Calculated properties

| Crystal | Case | Theory | Remark | Result |
|---|---|---|---|---|
| the aqueous cleavage of the Si-Si bond of Si(OH)3-SiH3 (a cluster model of silicon) by H3PO4 | 3 further explicit waters, etchant at 1 mol/L, associative path | r2SCAN-D4/SMD//B3LYP-D4 | this method missed its lab check; in ωB97M-V/SMD it lies below a neighboring minimum, so is no barrier from that side; the vibrations don't confirm a saddle | Gibbs free energy of the first transition state (Si-O bond formation) relative to the separated reactants at 25 °C 48.3 kJ/mol |
| the aqueous oxidation of the Si-H bond of Si(GeH3)2(SiH3)-H (a cluster model of SiGe) by H2O2 | 3 further explicit waters, etchant at 1 mol/L, multistep oxidation | PBE0-D3(BJ)/SMD//B3LYP-D4 | this method missed its lab check; in ωB97M-V/SMD it lies below a neighboring minimum, so is no barrier from that side | G_rel of the 1st TS (Si–O formation with 2-fold H transfer, 25 °C, separated reactants as reference) 96.9 kJ/mol |
| HF₂⁻-mediated Ge–O bond scission in the SiGe model cluster GeH₂(SiH₃)-OH in water | 3 further explicit waters, etchant at 1 mol/L, associative path | LC-ωPBE-D3(BJ)/SMD//B3LYP-D4 | this method missed its lab check; no saddle was found, so a constrained structure stands in for it | Gibbs free energy of the first transition state (Ge-F bond formation) relative to the separated reactants at 25 °C 44.6 kJ/mol; Gibbs free energy of TS3 (Ge-O bond cleavage) relative to the separated reactants at 25 °C 30.4 kJ/mol |
| oxidation of the Ge–Si bond in Ge(OSiH₃)₃-SiH₃ (a cluster model of SiGe beneath its native oxide) by HO₂⁻ in aqueous solution | 3 further explicit waters, etchant at 1 mol/L, multistep oxidation | ωB97M-V/SMD//B3LYP-D4 | this method missed its lab check; the vibrations don't confirm a saddle | Gibbs free energy of the first transition state (Ge-O bond formation) relative to the separated reactants at 25 °C 23.0 kJ/mol |
| H₂PO₄⁻-mediated Hf–O bond scission in the HfO₂ model cluster Hf(OH)₃-OHf(OH)₃ in water | 3 further explicit waters, etchant at 1 mol/L, a path on which the metal first binds the new group | r2SCAN-D4/SMD//B3LYP-D4 | this method missed its lab check; in ωB97M-V/SMD it lies below a neighboring minimum, so is no barrier from that side; includes the metal's uptake of water; the metal may hold too few waters; forms with a further bridge, which can be much lower, were left out | Gibbs free energy of the first transition state (Hf-O bond formation) relative to the separated reactants at 25 °C -68.3 kJ/mol; free energy of the hydrogen-transfer transition state TS2 with respect to the isolated reactants at 25 °C -85.8 kJ/mol |
| Si–Si bond rupture in aqueous medium with F⁻ as the etching species (silicon represented by the cluster Si(SiH₃)(OH)F–SiH₃) | 3 further explicit waters, etchant at 1 mol/L, associative path | DLPNO-CCSD(T)/CBS//B3LYP-D4 plus ωB97M-V/SMD solvation | this method missed its lab check; in ωB97M-V/SMD it lies below a neighboring minimum, so is no barrier from that side | Gibbs free energy of the first transition state (Si-F bond formation) relative to the separated reactants at 25 °C 14.8 kJ/mol |
| aqueous oxidation of the Si-H bond of Si(NH2)3-H (a cluster model of hydrogen-rich nitride or polysilazane) by H2O2 | 3 further explicit waters, etchant at 1 mol/L, multistep oxidation | LC-ωPBE-D3(BJ)/SMD//B3LYP-D4 | this method missed its lab check; the vibrations don't confirm a saddle | Gibbs free energy of the first transition state (Si-O bond formation) relative to the separated reactants at 25 °C 53.1 kJ/mol |
| Ge–Ge oxidation in Ge(GeH₃)F₂–GeH₃ (Ge cluster model) by HO₂⁻(aq) | 3 further explicit waters, etchant at 1 mol/L, multistep oxidation | PBE0-D3(BJ)/SMD//B3LYP-D4 | this method missed its lab check; no saddle was found, so a constrained structure stands in for it | Gibbs free energy of the first transition state (Ge-O bond formation) relative to the separated reactants at 25 °C 22.3 kJ/mol |
| the aqueous cleavage of the Si-N bond of Si(NH2)2F-NHSiH3 (a cluster model of silicon nitride) by HF | 2 further explicit waters, etchant at 1 mol/L, associative path | PBE0-D3(BJ)/SMD//B3LYP-D4 | this method missed its lab check; in ωB97M-V/SMD it lies below a neighboring minimum, so is no barrier from that side | Gibbs free energy of the first transition state (Si-F bond formation) relative to the separated reactants at 25 °C 24.3 kJ/mol; Gibbs free energy of TS3 (H transfer) relative to the separated reactants at 25 °C -33.5 kJ/mol |
| hydrolysis of the Ge–O bond in the GeO₂ cluster model Ge(OH)₃-OGe(OH)₃ by H2O in aqueous solution | 3 further explicit waters, in pure water, associative path | ωB97M-V/SMD//B3LYP-D4 | this method missed its lab check; in ωB97M-V/SMD it lies below a neighboring minimum, so is no barrier from that side | Gibbs free energy of the first transition state (Ge-O bond formation) relative to the separated reactants at 25 °C 27.0 kJ/mol; free energy of the hydrogen-transfer transition state TS2 with respect to the isolated reactants at 25 °C 41.0 kJ/mol; Gibbs free energy of TS3 (H transfer) relative to the separated reactants at 25 °C 41.4 kJ/mol |
| the aqueous cleavage of the Si-C bond of SiF3-CH2SiH3 (a cluster model of SiC or SiCO) by acid hydrolysis with H3O⁺ | 3 further explicit waters, etchant at 1 mol/L, associative path | ωB97M-V/SMD//B3LYP-D4 | this method missed its lab check; in ωB97M-V/SMD it lies below a neighboring minimum, so is no barrier from that side; the vibrations don't confirm a saddle; probably too high, as the hydronium must stay beside the bond | Gibbs free energy of the first transition state (Si-O bond formation) relative to the separated reactants at 25 °C 61.4 kJ/mol |
| the aqueous cleavage of the Ge-H bond of GeF3-H by F⁻ | 3 further explicit waters, etchant at 1 mol/L, associative path | LC-ωPBE-D3(BJ)/SMD//B3LYP-D4 | this method missed its lab check; no saddle was found, so a constrained structure stands in for it | Gibbs free energy difference ΔG at 25 °C of transition state 1 (Ge-O formation accompanied by H transfer) with respect to the sum of the isolated reactants 55.8 kJ/mol |
| the aqueous oxidation of the Si-Si bond of SiH2(OH)-SiH2F (a cluster model of silicon) by peracetic acid | 3 further explicit waters, etchant at 1 mol/L, multistep oxidation | ωB97M-V/SMD//B3LYP-D4 | this method missed its lab check; in ωB97M-V/SMD it lies below a neighboring minimum, so is no barrier from that side | Gibbs free energy difference ΔG at 25 °C of transition state 1 (Si-O formation accompanied by H transfer) with respect to the sum of the isolated reactants 24.9 kJ/mol |
| the aqueous cleavage of the Sn-O bond of Sn(OH)3-OSn(OH)3 (a cluster model of SnO2) by HF | no further explicit waters, etchant at 1 mol/L, a path on which the metal first binds the new group | PBE0-D3(BJ)/SMD//B3LYP-D4 | this method missed its lab check; in ωB97M-V/SMD it lies below a neighboring minimum, so is no barrier from that side; includes the metal's uptake of water; the metal may hold too few waters; forms with a further bridge, which can be much lower, were left out | Gibbs free energy difference ΔG at 25 °C of transition state 1 (Sn-F formation accompanied by H transfer) with respect to the sum of the isolated reactants -2.0 kJ/mol |
| aqueous cleavage of the Ti-N bond of Ti(OOH)(OH)2-NHTi(OH)3 (a cluster model of titanium nitride in peroxide) by HO2⁻ (keeping its O-O bond) | 3 further explicit waters, etchant at 1 mol/L, a path on which the metal first binds the new group | r2SCAN-D4/SMD//B3LYP-D4 | this method missed its lab check; no saddle was found, so a constrained structure stands in for it; includes the metal's uptake of water; the metal may hold too few waters; forms with a further bridge, which can be much lower, were left out | Gibbs free energy of the first transition state (Ti-O bond formation) relative to the separated reactants at 25 °C -28.3 kJ/mol |
| the aqueous cleavage of the Si-C bond of Si(CH2SiH3)2(OH)-CH2SiH3 (a cluster model of SiC or SiCO) by F⁻ | 3 further explicit waters, etchant at 1 mol/L, associative path | PBE0-D3(BJ)/SMD//B3LYP-D4 | this method missed its lab check; in ωB97M-V/SMD it lies below a neighboring minimum, so is no barrier from that side | Gibbs free energy of the first transition state (Si-F bond formation) relative to the separated reactants at 25 °C 68.9 kJ/mol |
| Si–H bond breaking by F⁻ attack on Si(GeH₃)F₂-H in water (cluster model for SiGe) | 3 further explicit waters, etchant at 1 mol/L, associative path | ωB97M-V/C-PCM//B3LYP-D4 | this method missed its lab check; no saddle was found, so a constrained structure stands in for it; in ωB97M-V/SMD it lies below a neighboring minimum, so is no barrier from that side | Gibbs free energy of the first transition state (Si-F bond formation) relative to the separated reactants at 25 °C 40.5 kJ/mol |
| the aqueous cleavage of the Si-N bond of Si(NH2)F2-NH2 (a cluster model of silicon nitride) by HF with H3O⁺ | 3 further explicit waters, etchant at 1 mol/L, its parts already together, associative path | ωB97M-V/SMD//B3LYP-D4 | this method missed its lab check; in ωB97M-V/SMD it lies below a neighboring minimum, so is no barrier from that side | Gibbs free energy difference ΔG at 25 °C of transition state 1 (Si-F formation accompanied by H transfer) with respect to the sum of the isolated reactants 9.8 kJ/mol; free energy of the hydrogen-transfer transition state TS2 with respect to the isolated reactants at 25 °C -61.1 kJ/mol; TS4 Gibbs energy ΔG referenced to the separate reactants at 25 °C (transfer of hydrogen) -127.0 kJ/mol |
| the aqueous oxidation of the Ge-H bond of Ge(SiH3)2F-H (a cluster model of SiGe) by HO2⁻ | 3 further explicit waters, etchant at 1 mol/L, multistep oxidation | ωB97M-V/C-PCM//B3LYP-D4 | this method missed its lab check; no saddle was found, so a constrained structure stands in for it | Gibbs free energy of the first transition state (Ge-O bond formation) relative to the separated reactants at 25 °C 17.1 kJ/mol |
| the aqueous cleavage of the Ge-H bond of GeH(GeH3)2-H (a cluster model of germanium) by OH⁻ | 4 further explicit waters, etchant at 1 mol/L, direct path with no adduct | r2SCAN-D4/SMD//B3LYP-D4 | this method missed its lab check; no saddle was found, so a constrained structure stands in for it | free energy of TS1 (forming Ge-O, breaking Ge-H) relative to isolated reactants at 25 °C 120.7 kJ/mol |
| the aqueous cleavage of the Si-Si bond of SiH2(OH)-SiH2BH3⁻ (a cluster model of boron-doped silicon) by HF | 3 further explicit waters, etchant at 1 mol/L, associative path | PBE0-D3(BJ)/SMD//B3LYP-D4 | this method missed its lab check; in ωB97M-V/SMD it lies below a neighboring minimum, so is no barrier from that side | G_rel of the 1st TS (Si–F formation with 2-fold H transfer, 25 °C, separated reactants as reference) 68.3 kJ/mol |
| Ge-Si bond breaking by HF(aq) in SiGe modeled as a Ge(SiH₃)₂F-SiH₃ cluster | 3 further explicit waters, etchant at 1 mol/L, associative path | r2SCAN-D4/SMD//B3LYP-D4 | this method missed its lab check; in ωB97M-V/SMD it lies below a neighboring minimum, so is no barrier from that side | Gibbs free energy difference ΔG at 25 °C of transition state 1 (Ge-F formation accompanied by H transfer) with respect to the sum of the isolated reactants 25.8 kJ/mol |
| aqueous cleavage of the In-O bond of In(OH)2(H2O)-OSn(OH)3 (a cluster model of an oxide of In, Ga, Zn or Sn, such as IGZO or ITO) by H3PO4 | 3 further explicit waters, etchant at 1 mol/L, a path on which the metal first binds the new group | LC-ωPBE-D3(BJ)/SMD//B3LYP-D4 | this method missed its lab check; in ωB97M-V/SMD it lies below a neighboring minimum, so is no barrier from that side; includes the metal's uptake of water; the metal may hold too few waters; forms with a further bridge, which can be much lower, were left out | Gibbs free energy of the first transition state (In-O bond formation) relative to the separated reactants at 25 °C -82.4 kJ/mol |
| H₃O⁺-mediated Si–C bond hydrolysis in SiF₃–CH₃ (low-k SiCOH cluster model) in aqueous solution | 2 further explicit waters, etchant at 1 mol/L, associative path | DLPNO-CCSD(T)/CBS//B3LYP-D4 plus ωB97M-V/SMD solvation | this method missed its lab check; in ωB97M-V/SMD it lies below a neighboring minimum, so is no barrier from that side; probably too high, as the hydronium must stay beside the bond | Gibbs free energy of the first transition state (Si-O bond formation) relative to the separated reactants at 25 °C 65.3 kJ/mol |
| the aqueous cleavage of the Si-N bond of SiF3-NHSi(OH)3 (a cluster model of silicon nitride) by HF2⁻ | 3 further explicit waters, etchant at 1 mol/L, associative path | PBE0-D3(BJ)/SMD//B3LYP-D4 | this method missed its lab check; the vibrations don't confirm a saddle | Gibbs free energy difference ΔG at 25 °C of transition state 1 (Si-F formation accompanied by H transfer) with respect to the sum of the isolated reactants 15.1 kJ/mol |
| the aqueous cleavage of the Si-H bond of SiF3-H by OH⁻ | 3 further explicit waters, etchant at 1 mol/L, associative path | DLPNO-CCSD(T)/CBS//B3LYP-D4 plus ωB97M-V/SMD solvation | this method missed its lab check; no saddle was found, so a constrained structure stands in for it | Gibbs free energy difference ΔG at 25 °C of transition state 1 (Si-O formation accompanied by H transfer) with respect to the sum of the isolated reactants 34.2 kJ/mol |
| aqueous cleavage of the Si-O bond of Si(OH)3-OAs(OH)2 (a cluster model of arsenic-doped oxide) by water (helped by H3PO4) | 3 further explicit waters, etchant at 1 mol/L, associative path | PBE0-D3(BJ)/SMD//B3LYP-D4 | this method missed its lab check; in ωB97M-V/SMD it lies below a neighboring minimum, so is no barrier from that side | Gibbs free energy of the first transition state (Si-O bond formation) relative to the separated reactants at 25 °C 55.0 kJ/mol |
| OH⁻-mediated Si–Ge bond scission in the SiGe model cluster SiF₃-GeH₃ in water | 3 further explicit waters, etchant at 1 mol/L, associative path | PBE0-D3(BJ)/SMD//B3LYP-D4 | this method missed its lab check; no saddle was found, so a constrained structure stands in for it | Gibbs free energy of the first transition state (Si-O bond formation) relative to the separated reactants at 25 °C 44.5 kJ/mol; ΔG‡ of TS4 measured from the separated reactants (Si–O bond-forming step, 25 °C) -20.9 kJ/mol |
| the aqueous cleavage of the Si-O bond of SiH(OH)2-OSiH3 (a cluster model of hydrogen silsesquioxane) by water (helped by H3PO4) | 3 further explicit waters, etchant at 1 mol/L, associative path | ωB97M-V/SMD//B3LYP-D4 | this method missed its lab check; in ωB97M-V/SMD it lies below a neighboring minimum, so is no barrier from that side | Gibbs free energy of the first transition state (Si-O bond formation) relative to the separated reactants at 25 °C 53.8 kJ/mol; free energy of the hydrogen-transfer transition state TS2 with respect to the isolated reactants at 25 °C 81.5 kJ/mol; Gibbs free energy of TS3 (Si-O bond cleavage and H transfer) relative to the separated reactants at 25 °C 79.1 kJ/mol |
| HF₂⁻-mediated Ge–Si bond scission in the SiGe model cluster GeF₃-SiH₃ in water | 3 further explicit waters, etchant at 1 mol/L, associative path | LC-ωPBE-D3(BJ)/SMD//B3LYP-D4 | this method missed its lab check; no saddle was found, so a constrained structure stands in for it | Gibbs free energy of the first transition state (Ge-F bond formation) relative to the separated reactants at 25 °C 34.4 kJ/mol |
| aqueous reaction of HF with the hydrogen-terminated Si10 cage that cleaves the SiHF-Si bond at an edge site representing the (100) surface | 3 further explicit waters, etchant at 1 mol/L, associative path | ωB97M-V/SMD//B3LYP-D4 | this method missed its lab check; in ωB97M-V/SMD it lies below a neighboring minimum, so is no barrier from that side | Gibbs free energy difference ΔG at 25 °C of transition state 1 (Si-F formation accompanied by H transfer) with respect to the sum of the isolated reactants 25.7 kJ/mol; Gibbs free energy of TS3 (H transfer) relative to the separated reactants at 25 °C 58.3 kJ/mol |
| the aqueous cleavage of the Si-O bond of Si(CH3)3-OSi(OH)3 (a cluster model of a silylated oxide or low-k film) by HF | 3 further explicit waters, etchant at 1 mol/L, associative path | LC-ωPBE-D3(BJ)/SMD//B3LYP-D4 | this method missed its lab check; in ωB97M-V/SMD it lies below a neighboring minimum, so is no barrier from that side | G_rel of the 1st TS (Si–F formation with 2-fold H transfer, 25 °C, separated reactants as reference) 104.4 kJ/mol; Gibbs free energy of TS2 (Si–O bond cleavage with 2 H transfers) relative to the separated reactants at 25 °C 105.3 kJ/mol |